{"compound": "orthorhombic Al3 Pt1 Sr1", "space_group": "Pnma", "method": "r²SCAN", "distance between the nearest platinum and aluminum atoms [angstrom]": 2.44, "distance between the nearest strontium and aluminum atoms [angstrom]": 3.21}
{"compound": "Bi2MnF11", "space_group": "C2/c", "method": "r²SCAN+U", "distance between the nearest manganese and fluorine atoms [angstrom]": 1.74, "distance between the nearest bismuth and fluorine atoms [angstrom]": 2.20}
{"compound": "Ba5AlAt5", "space_group": "C2/m", "method": "r²SCAN+rVV10", "distance between the nearest barium and aluminum atoms [angstrom]": 3.31, "distance between the nearest barium and astatine atoms [angstrom]": 3.58}
{"compound": "monoclinic Cu1 F6 Pd1 Sr1", "space_group": "C2", "method": "r²SCAN+U", "distance between the nearest copper and fluorine atoms [angstrom]": 1.91, "distance between the nearest palladium and fluorine atoms [angstrom]": 2.16, "distance between the nearest strontium and fluorine atoms [angstrom]": 2.42}
{"compound": "Ba4Rh3O10", "space_group": "P21/c", "method": "r²SCAN", "distance between the nearest rhodium and oxygen atoms [angstrom]": 1.92, "distance between the nearest barium and oxygen atoms [angstrom]": 2.61}
{"compound": "tetragonal As3 Au1 La2 Pt4", "space_group": "P-4m2", "method": "r²SCAN", "distance between the nearest platinum and arsenic atoms [angstrom]": 2.41, "distance between the nearest platinum and gold atoms [angstrom]": 2.63, "distance between the nearest lanthanum and platinum atoms [angstrom]": 3.35}
{"compound": "Nb2Co2InSb", "space_group": "I-42d", "method": "r²SCAN", "distance between the nearest cobalt and antimony atoms [angstrom]": 2.52, "distance between the nearest niobium and cobalt atoms [angstrom]": 2.54, "distance between the nearest cobalt and indium atoms [angstrom]": 2.61}
{"compound": "tetragonal Cl6 Cu1 Pb1 Tl2", "space_group": "I4mm", "method": "r²SCAN+rVV10", "distance between the nearest copper and chlorine atoms [angstrom]": 2.37, "distance between the nearest lead and chlorine atoms [angstrom]": 2.71, "distance between the nearest thallium and chlorine atoms [angstrom]": 3.43}
{"compound": "hexagonal Al3 Pd1 Y10", "space_group": "P6_3/mmc", "method": "r²SCAN", "distance between the nearest yttrium and palladium atoms [angstrom]": 2.82, "distance between the nearest yttrium and aluminum atoms [angstrom]": 3.09}
{"compound": "tetragonal Ge3 La2 Li1 Pt4", "space_group": "P-4m2", "method": "r²SCAN", "distance between the nearest platinum and germanium atoms [angstrom]": 2.46, "distance between the nearest lithium and platinum atoms [angstrom]": 2.53, "distance between the nearest lanthanum and platinum atoms [angstrom]": 3.29}
{"compound": "hexagonal B1 La3 O9 Te1", "space_group": "P6_3", "method": "r²SCAN", "distance between the nearest boron and oxygen atoms [angstrom]": 1.37, "distance between the nearest tellurium and oxygen atoms [angstrom]": 1.91, "distance between the nearest lanthanum and oxygen atoms [angstrom]": 2.38}
{"compound": "Cr3GaN", "space_group": "P21/m", "method": "r²SCAN", "distance between the nearest chromium and nitrogen atoms [angstrom]": 1.99, "distance between the nearest chromium and gallium atoms [angstrom]": 2.58}
{"compound": "tetragonal Hf1 Pd1 Zn1", "space_group": "P4/mmm", "method": "r²SCAN", "distance between the nearest palladium and zinc atoms [angstrom]": 2.71, "distance between the nearest hafnium and palladium atoms [angstrom]": 2.82, "distance between the nearest hafnium and zinc atoms [angstrom]": 2.84}
{"compound": "monoclinic Co1 Cr1 La2 O6", "space_group": "P2_1/c", "method": "r²SCAN+U", "distance between the nearest cobalt and oxygen atoms [angstrom]": 1.94, "distance between the nearest chromium and oxygen atoms [angstrom]": 1.98, "distance between the nearest lanthanum and oxygen atoms [angstrom]": 2.41}
{"compound": "tetragonal La2 Pd5 Si1", "space_group": "I4mm", "method": "r²SCAN", "distance between the nearest palladium and silicon atoms [angstrom]": 2.36, "distance between the nearest lanthanum and palladium atoms [angstrom]": 3.07}
{"compound": "orthorhombic Sn1 Te3 Ti1", "space_group": "Pnma", "method": "r²SCAN+rVV10", "distance between the nearest titanium and tellurium atoms [angstrom]": 2.74, "distance between the nearest tin and tellurium atoms [angstrom]": 2.90}